First-principles data

- ZrTiWTe$_{6}$ (space group P312): rev-vdW-DF2 volume 26.9 Å³ per atom
- Sc$_{3}$Ni$_{2}$Ga (space group P4/mmm): r2SCAN+rVV10 volume 16.5 Å³ per atom
- CoPtPdNi (space group I$\bar{4}$m2): PET-OMat-S (machine-learned potential) volume 13.3 Å³ per atom
- UCuGa (space group P63/mmc): DFT-LDA volume 16.2 Å³ per atom
- La$_{5}$YC$_{3}$Se$_{3}$ (space group Cm): PET-OMat-S (machine-learned potential) volume 24.1 Å³ per atom
- NbRu$_{2}$In (space group Fm$\bar{3}$m): DFT (PBEsol) volume 15.7 Å³ per atom
- Ca$_{3}$Ni$_{2}$Ga$_{3}$ (space group C2/m): r2SCAN+rVV10 volume 20.6 Å³ per atom
- Co3RuAg6Cu6 (space group Pm): DFT (PBEsol) volume 13.4 Å³ per atom